DFT results

amorphous InGaZnO4 with a low mass density of 5.53 g cm⁻³, Ga atom (neighbours O at 1.80, 1.81, 1.84 and 1.95 Å; nearest metal Zn at 3.06 Å; 2.32 Å from the defect) at interstitial H (charge +1; as a hydroxyl; nearest metals Ga at 2.3 Å, Zn at 2.6 Å, Zn at 2.9 Å, Zn at 3.6 Å and Zn at 3.6 Å) by HSE06 on r2SCAN geometries (remark: such values missed their lab check; a learned potential made the glass; includes a lasting rearrangement of the glass) -> ⁷¹Ga quadrupolar coupling constant C_Q 23.4 MHz, quadrupolar asymmetry parameter η_Q 0.32